{"formula": "Mg2La3SbO9", "sg": "P2_1/c, monoclinic", "case": "Mössbauer hyperfine parameters of 121Sb", "xc": "DFT (r2SCAN)", "isomer shift against InSb (Sb) [mm/s]": 8.34, "quadrupole coupling (Sb) [mm/s]": -0.44, "field gradient Vzz (Sb) [×10²¹ V/m²]": 1.00, "field gradient's asymmetry (Sb)": 0.53}
{"formula": "Y5As4Te", "sg": "Immm, orthorhombic", "xc": "r2SCAN+rVV10", "resistivity times mean free path along worst axis [×10⁻¹⁶ Ω m²]": 49.2}